Simulation summary

With r2SCAN, we obtain for orthorhombic Cu3NiRuCo2 in Fmm2, no. 42 (I4mm order with 0% unlike pairs) (remark: doubtful) a volume per atom of 11.5 Å³ per atom.
With LDA (VWN), we obtain for orthorhombic SnCuPd2 in Pmmn, no. 59 an average DOS within approximately ±0.4 eV of the Fermi level of 0.387 states/eV per atom.
Calculations on La2Pt2SiGe3 in Amm2 with MS2 yield an average DOS within approximately ±0.2 eV of the Fermi level of 0.360 states/eV per atom.
With PBEsol, we obtain for orthorhombic Sn2SrSe3 in Immm, no. 71 a θ_D^el of 228.5 K.
Calculations on Ga4AlN2As3 in R3m with mBEEF (remark: doubtful: it includes the strain energy of another functional's geometry) yield a formation energy per atom of -0.27 eV atom⁻¹.
With RPA@r2SCAN, we obtain for orthorhombic GaV in Cmcm, no. 63 (remark: doubtful: it includes the strain energy of another functional's geometry) a formation energy per atom of -0.20 eV atom⁻¹.
Calculations on C4Br4S3 in P-1 (at 1 GPa) with rVV10 yield a calculated bandgap of 0.97 eV.
With PBEsol, we obtain for K2SnSeTe in P21/m a volume per atom of 38.0 Å³ per atom.
Calculations on monoclinic Cu2LiNa2FrP2 in C2/m, no. 12 (at 3 GPa) with PBEsol yield a distance from phosphorus to the furthest atom in its first coordination sphere of 2.410 Å and a dilatation ΔV/V of -13.06 %.
Calculations on rhombohedral CuCo9WTi in R3m, no. 160 (+1.5% uniaxial strain along [1-100], other dimensions held) with PET-OMat-S (machine-learned potential) yield an E_strained − E_unstrained of 2.460 meV per atom and a uniaxial stress (+ tensile, − compressive) of 4.479 GPa.
Calculations on Pt3In2 in P63/mmc (+3.6% shear strain between [0001] and [11-20]) with SevenNet-l3i5 (machine-learned potential) yield an E_strained − E_unstrained of 2.075 meV per atom and a σ_shear of 0.945 GPa.
With PBEsol+SOC, we obtain for tetragonal Co4Si in I4/m, no. 87 (spins ferromagnetic) a magnetization M of 0.91 μB per atom.
Calculations on orthorhombic Ni5Mn in Cmmm, no. 65 with MACE-MPA-0 (machine-learned potential) yield a lowest Γ-point phonon frequency excluding acoustic modes (imaginary reported as negative) of 159.3 cm⁻¹.
Calculations on orthorhombic VHgS2 in Pmc21, no. 26 (spins ferromagnetic) with HISS yield a magnetization M of 0.32 μB per atom.
Calculations on trigonal GeSi8C3 in P3m1, no. 156 with PBEsol yield an average DOS within approximately ±0.4 eV of the Fermi level of 0.229 states/eV per atom.
With PBEsol, we obtain for tetragonal InCuCo in I4mm, no. 107 a lowest Γ-point phonon frequency excluding acoustic modes (imaginary reported as negative) of 156.2 cm⁻¹.